Calculated properties

Calculations on interstitial C next to a substitutional B dopant in Si-I (charge 0, C2v symmetry, local vibrational mode: the 4th highest of 4) with r2SCAN yield a fraction of the mode's kinetic energy localized on the defect's B atom of 0.18, a fraction of the mode's kinetic energy localized on the defect's C atom of 0.17, a fraction of the mode's kinetic energy on a Si atom 1.87 Å from the defect's C atom (larger fraction of 2 such atoms) of 0.16, a lower of the kinetic energy distribution (KED) fractions for the 2 silicon atoms 1.87 Å from the defect's carbon of 0.16, a fraction of the mode's kinetic energy on a Si atom 2.04 Å from the defect's B atom (larger fraction of 2 such atoms) of 0.05 and a lower of the kinetic energy distribution (KED) fractions for the 2 silicon atoms 2.04 Å from the defect's boron of 0.05. With r2SCAN, we obtain for interstitial H next to a Si-on-C antisite in 4H-SiC (4H polytype, charge -1, Cs symmetry, local vibrational mode: the 3rd highest of 3) a fraction of the mode's kinetic energy localized on the defect's H atom of 0.94 and a vibration angle of the defect's H atom with respect to the c-axis of 18 deg.